Calculated properties

Crystal & Symmetry & Case & Theory & Remark & Result \\
\hline
ordered Cd$_{0.25}$Hg$_{0.5}$Zn$_{0.25}$Te & Amm2 & - & PET-OMat-S (machine-learned potential) & - & shear modulus (Hill average) 14.70 GPa; Young's modulus (Hill average) 38.68 GPa; highest zone-centre vibration of the computed cell 150.3 cm⁻¹; energy of mixing from Cd3ZnTe4 and Hg3ZnTe4 in the Amm2 structure 2.076 meV/atom; Poisson's ratio (Hill average) 0.316; longitudinal speed of sound in a polycrystal 2.902 km/s \\
cadmium ruthenium fluoride CdRuF$_6$ & R$\bar{3}$ & - & DFT (LDA) & - & magnetic moment 0.25 μB per atom \\
In$_2$Al$_2$N$_3$Sb & Pm & - & DFT (LDA) & - & density of states within about 0.2 eV of the Fermi level 0.157 states/eV per atom \\
SnAs$_4$Se$_7$ & P$\bar{3}$m1 & - & rVV10 & without LO-TO splitting & highest zone-center phonon 222 cm⁻¹ \\
BaSrCuO2Se & I4/mmm & +1% biaxial strain in the (001) plane & PET-MAD-S 1.6 (machine-learned potential) & without LO-TO splitting & highest zone-center phonon 424 cm⁻¹ \\
Nb2Ni3Co & R-3m & at 10 GPa & optB88-vdW & - & volume 12.4 Å³ per atom \\
HfSn2S4Se2 & Cm & - & r²SCAN+D3(BJ) & - & lattice constant a 19.33 Å; lattice constant b 3.698 Å; lattice constant c 6.069 Å; density 5.375 g/cm³; mean distance to the nearest neighbour 2.571 Å; β of the conventional cell 90.68 ° \\
barium strontium indium oxide BaSr$_2$In$_4$O$_9$ & R32 & - & DFT-HSE06 & doubtful: it includes the strain energy of another functional's geometry & energy of mixing from Ba3In4O9 and Sr3In4O9 in the R32 structure -4.370 meV/atom \\